First-principles data

Task: estimate the MS0 result for monoclinic Ge3HfSiW in C2 (remark: doubtful: it includes the strain energy of another functional's geometry).
Answer: formation energy -0.16 eV/atom

Task: estimate the RPA@r²SCAN result for rhombohedral BrNiTe in R3m (remark: doubtful: it includes the strain energy of another functional's geometry).
Answer: formation energy -0.32 eV/atom

Task: estimate the SCAN+rVV10 result for trigonal Pt2S10Ti2V in P-3m1 (remark: doubtful: it includes the strain energy of another functional's geometry).
Answer: formation energy -1.06 eV/atom

Task: estimate the MS-B86bl result for tetragonal Ba4BrSbTe2 in I4/mmm.
Answer: formation energy -1.75 eV/atom

Q: What does HSE06 hybrid DFT give for trigonal Bi2PSc3 in P-3m1 (remark: doubtful: it includes the strain energy of another functional's geometry)?
A: The formation energy is -1.09 eV/atom.

Task: estimate the DFT-LDA result for SnSc4Te7 in P-3m1 (remark: doubtful: it includes the strain energy of another functional's geometry).
Answer: formation energy -1.00 eV/atom

Q: What does HSE06 hybrid DFT give for cubic GeOTi3 in Pm-3m (remark: doubtful: it includes the strain energy of another functional's geometry)?
A: The formation energy is -1.27 eV/atom.

Q: What does r2SCAN meta-GGA give for orthorhombic AsCu3S3Se in Amm2?
A: The formation energy is -0.27 eV/atom.

Q: What does HSE06 hybrid DFT give for tetragonal Ge7Sn in P-4m2 (remark: doubtful: it includes the strain energy of another functional's geometry)?
A: The formation energy is 0.03 eV/atom.

Task: estimate the r2SCAN meta-GGA result for hexagonal AuC2HgTi4 in P-6m2.
Answer: formation energy -0.73 eV/atom

Task: estimate the PET-OMat-S (machine-learned potential) result for SrLa2Zn3Ag3 in P-62m.
Answer: formation energy -0.32 eV/atom

Q: What does DFT-LDA give for Cu2ZnZrSe4 in I-42m (remark: doubtful: it includes the strain energy of another functional's geometry)?
A: The formation energy is -0.58 eV/atom.

Q: What does PET-OMat-S (machine-learned potential) give for In6AlN7 in I4/mmm?
A: The formation energy is 0.12 eV/atom.

Task: estimate the r²SCAN+rVV10 result for hexagonal Al3CoSi2Y3 in P-62m.
Answer: formation energy -0.75 eV/atom

Q: What does SOGGA give for monoclinic Bi3Cu2Ge2P in C2 (remark: doubtful: it includes the strain energy of another functional's geometry)?
A: The formation energy is 0.21 eV/atom.

Task: estimate the DFT (PBEsol) result for orthorhombic P5Sc4V in Immm.
Answer: formation energy -1.30 eV/atom